Mg3Zn3Se5Te (space group P3m1)
functional: SCAN
remark: doubtful: it includes the strain energy of another functional's geometry
heat of formation: -1.0 eV/atom

Ba3La4O9 (space group R3)
functional: MACE-MPA-0 (machine-learned potential)
heat of formation: -3.2 eV/atom

BaBiBS4 (space group C2/m)
functional: DFT (PBEsol)
heat of formation: -1.0 eV/atom

Ag2CuIn (space group P4/mmm)
functional: DFT (PBEsol)
heat of formation: 0.0 eV/atom

ordered Zn0.8Hg0.2S0.4Te0.6 (space group Cm)
functional: DFT (PBEsol)
heat of formation: -0.4 eV/atom

In6NP4As (space group P3m1)
functional: DFT (PBEsol)
heat of formation: -0.1 eV/atom

GeSi8C (space group R3m)
functional: r2SCAN meta-GGA
heat of formation: 0.2 eV/atom

Pb3SSe2 (space group C2/m), C2/m order
functional: DFT (PBEsol)
heat of formation: -0.5 eV/atom